Q: What does DFT (r2SCAN) give for a Zn atom (bonded to 4 O; 3.57 Å from the defect) at an O vacancy holding one H (charge -1; as H on metal; the missing O was bonded to 1 In and 2 Ga; nearest metals Ga at 1.5 Å, In at 1.6 Å, Ga at 2.3 Å, Ga at 3.3 Å and Zn at 3.6 Å) in amorphous In-Ga-Zn oxide (In:Ga:Zn = 1:4:1) (remark: such values missed their lab check; a learned potential made the glass; metals trap two of the electrons, and in HSE06 such forms are almost never as stable as charge +1)?
A: The ⁶⁷Zn quadrupole coupling constant (C_Q) is 30.9 MHz and the quadrupolar asymmetry is 0.39.

Q: What does PBEsol + Landauer transport give for interstitial O at the (9 -5 -4 -3)/(-3 8 -5 -7) asymmetric grain boundary (77°) of hcp Ru (ML-potential energy ranking 10 of 116 (1 = lowest energy), solute loading 1.09 atoms per nm²) (remark: the same calculation in r2SCAN missed its lab check on pure metals' clean boundaries)?
A: The excess specific resistance relative to the clean boundary is 0.026 fΩ m², the resistance-area product is 0.732 fΩ m², the ⟨R⟩ for electrons impinging from the (9 -5 -4 -3) grain is 51.9 %, the ⟨R⟩ for electrons impinging from the (-3 8 -5 -7) grain is 55.5 % and the area-normalised Landauer conductance, G/A is 0.7337 ×10¹⁵ S/m².